When the complex formed by aluminum substituting for zinc and a native oxygen interstitial in IGZO (space group #10) (Ga and Zn ordered in rows, charge 0, spin 1/2, about C1 symmetry, nucleus: O with 1 Al at 1.82 Å, 1 Ga at 1.82 Å, 1 O at 2.05 Å and 1 Zn at 2.24 Å, part of the defect, 2.05 Å from the atom with the most spin) is calculated with DD-PBE0 on HSE06 geometries (remark: this charge is never the stable one; the sign means little, as η is near 1), the quadrupole coupling eQVzz/h of ¹⁷O is -5.45 MHz.